Computed values

Task: estimate the PBE+U result for Pd(100)|NiO|MgO at +1.2% strain.
Answer: work function 3.41 eV, ordering energy 80.0 meV, film's stress -10.1 N/m and work of separation 0.800 J/m²

Task: estimate the DFT code (PBE) result for MgO/NiO/MgO/Au(100) at −2% strain.
Answer: work function 3.49 eV, ordering energy 194 meV and work of separation 0.476 J/m²

Q: What does VASP (PBE+U) give for NiO/NiO/NiO/Ag(100) under 2% compressive strain?
A: The work function is 3.54 eV, the ordering energy is 64.7 meV and the work of separation is 0.411 J/m².

Q: What does VASP (PBE+U) give for the NiO/NiO/MgO/Ag(100) multilayer (ε = −1.5%)?
A: The work function is 3.56 eV, the ordering energy is 55.3 meV and the work of separation is 0.336 J/m².